Calculated properties

the activated complex through which GeCl4 and SiF4 exchange ligands in the gas phase to form GeCl3F and SiClF3 (singlet path) was studied in ωB97X-D3(BJ), where its Ge-Cl distance (breaking bond) equals 2.43 Å, its Ge-Cl Mayer bond order (breaking bond) equals 0.51, its Si-F distance (breaking bond) equals 1.87 Å, its Si-F Mayer bond order (breaking bond) equals 0.59, its Ge-F distance (forming bond) equals 1.93 Å and its Ge-F Mayer bond order (forming bond) equals 0.49.
the gas-phase ligand exchange GeCl2(CH3)2 + Al(CH3)3 → GeCl(CH3)3 + Al(CH3)2Cl was studied in ωB97X-D3(BJ), where its Ge-Cl distance (reacting bond in the first reactant) equals 2.15 Å, its Ge-Cl Mayer bond order (reacting bond in the first reactant) equals 1.01, its Hirshfeld charge on the Ge in the first reactant equals 0.43 e, its Al-C distance (reacting bond in the second reactant) equals 1.96 Å, its Al-C Mayer bond order (reacting bond in the second reactant) equals 1.05 and its Hirshfeld charge on the Al in the second reactant equals 0.59 e.
the abstraction reaction GeCl2 + GeH3 → GeCl + GeH3Cl in the gas phase was studied in ωB97X-D3(BJ), where its Ge-Cl distance (new bond in the second product) equals 2.15 Å, its Ge-Cl Mayer bond order (new bond in the second product) equals 1.01 and its Hirshfeld charge on the Ge in the second product equals 0.33 e.
the product adduct in the gas-phase ligand-exchange reaction of SnCl2 with GeH4 to give SnHCl and GeH3Cl (singlet) was studied in ωB97X-D3(BJ), where its Ge-Cl distance (bond that the reaction forms) equals 2.21 Å and its Ge-Cl Mayer bond order (bond that the reaction forms) equals 0.82.